{"compound": "Sn3Se2", "space_group": "P2_1/m, #11", "method": "DFT-r2SCAN", "remark": "doubtful: it includes the strain energy of another functional's geometry", "formation energy [eV per atom]": -0.2}
{"compound": "SnSiO4", "space_group": "P2_1, #4", "method": "SevenNet-0 (machine-learned potential)", "formation energy [eV per atom]": -2.1}
{"compound": "SnHg3Se3Te", "space_group": "Pm, #6", "method": "PET-OMat-S (machine-learned potential)", "remark": "doubtful: it includes the strain energy of another functional's geometry", "formation energy [eV per atom]": -0.1}
{"compound": "BN", "space_group": "P-6m2, #187", "method": "DFT (LDA)", "formation energy [eV per atom]": -1.5, "lab value": "BN (hexagonal, P63/mmc): formation enthalpy -60.2 kcal/mol (298 K, fluorine combustion calorimetry)"}
{"compound": "HfSiO4", "space_group": "F222, #22", "method": "DFT-r2SCAN", "remark": "doubtful: it includes the strain energy of another functional's geometry", "formation energy [eV per atom]": -3.3, "lab value": "HfSiO4 (hafnon (zircon structure), I41/amd): formation enthalpy -2050.6 kJ/mol (298 K, drop solution calorimetry)"}
{"compound": "In3GaS4", "space_group": "Cmmm, #65", "method": "DFT-PBEsol", "formation energy [eV per atom]": -0.5}
{"compound": "Nb2VN3", "space_group": "P-6m2, #187", "method": "DFT-r2SCAN", "remark": "doubtful: it includes the strain energy of another functional's geometry", "formation energy [eV per atom]": -1.3}
{"compound": "AgZn2InSe4", "space_group": "I-42m", "method": "PET-OMAD-S (machine-learned potential)", "formation energy [eV per atom]": -0.5}